DFT results

At the AM05 level, RbHg$_2$InSe$_4$ (rubidium mercury indium selenide) (No. 23) shows a formation enthalpy of -0.6 eV per atom.
At the r2SCAN meta-GGA level, Ba$_3$Au$_2$Cu$_2$As$_4$ (barium gold copper arsenide) (No. 164) shows a formation enthalpy of -0.8 eV per atom.